According to HSE06, Re on Mo's site beside O on S's site in free-standing monolayer 2H-MoS2 (remark: a hybrid suits the metal reservoir poorly; not checked against measurements) has a formation energy when neutral (from hcp Re, O2 gas, bcc Mo and α-S) of 0.99 eV. According to HSE06, Cr on Se's site in free-standing monolayer 2H-WSe2 (remark: a hybrid suits the metal reservoir poorly; a lower bound, as the guest's own compounds aren't counted; not checked against measurements) has an E^f(q = 0) at the W-rich limit, Cr chemical potential set by bulk bcc Cr of 2.54 eV and an E^f(q = 0) at the Se-rich limit, Cr chemical potential set by bulk bcc Cr of 3.51 eV. According to rev-vdW-DF2, the Y_W-V_S defect pair in a free-standing 2H-WS2 monolayer (remark: a lower bound, as the guest's own compounds aren't counted; not checked against measurements) has a formation energy E_f of the neutral defect in the W-rich limit, relative to hcp Y of 1.98 eV and a formation energy E_f of the neutral defect in the S-rich limit, relative to hcp Y of 0.73 eV.